Simulation summary

crystal	case	theory	remark	effective piezoelectric coefficient d33,f of a clamped film along the film normal [pm/V]
wurtzite GaN with B on 4.17% of the cation sites	(0001) film at +2% biaxial strain, one quasi-random Ga46B2N48 cell, single domain	r2SCAN+rVV10	this method missed its lab check	2.65
vacancy-compensated Gd-doped Pca2₁ HfO₂, Gd on 12.5% of cation sites and vacancies on 3.12% of O sites	(001)-oriented film, ε = +2% (biaxial), one Hf₂₈Gd₄O₆₂ special quasirandom structure, monodomain, x1 along the long cell axis, x3 along P referenced to fluorite	r2SCAN+rVV10	not checked against measurements	-9.23
polar orthorhombic (Pca21) Hf0.5Zr0.5O2 with Ti on 6.25% of the cation sites	(111) film at -1% biaxial strain, one quasi-random Hf15Zr15Ti2O64 cell, single domain, axis 1 the long one and 3 along the polarization as counted from fluorite	r2SCAN	not checked against measurements	-2.66
B-doped wurtzite GaN with B on 8.33% of cation sites	(0001) film, +2% epitaxial strain, one Ga₄₄B₄N₄₈ SQS supercell, single-domain state	r2SCAN+rVV10	this method missed its lab check	2.43
B-doped wurtzite Al₀.₇₅Sc₀.₂₅N with B on 8.33% of cation sites	(0001) film, -2% epitaxial strain, one Al₃₂Sc₁₂B₄N₄₈ SQS supercell, single-domain state	r2SCAN	the same calculation in r2SCAN+rVV10 missed its lab check	5.50
vacancy-compensated Ca-doped Pca2₁ HfO₂, Ca on 3.12% of cation sites and vacancies on 1.56% of O sites	(001)-oriented film, ε = -2% (biaxial), one Hf₃₁CaO₆₃ special quasirandom structure, monodomain, x1 along the long cell axis, x3 along P referenced to fluorite	PBEsol	not checked against measurements	-1.64
polar o-phase of Hf₀.₅Zr₀.₅O₂ (Pca2₁)	(111)-oriented film, ε = +2% (biaxial), one Hf₁₆Zr₁₆O₆₄ special quasirandom structure, monodomain, x1 along the long cell axis, x3 along P referenced to fluorite	r2SCAN+rVV10	not checked against measurements	-1.32
vacancy-compensated Zn-doped Pca2₁ Hf₀.₅Zr₀.₅O₂, Zn on 3.12% of cation sites and vacancies on 1.56% of O sites	(001)-oriented film, ε = 0% (biaxial), one Zr₁₆Hf₁₅ZnO₆₃ special quasirandom structure, monodomain, x1 along the long cell axis, x3 along P referenced to fluorite	PBEsol	not checked against measurements	-3.57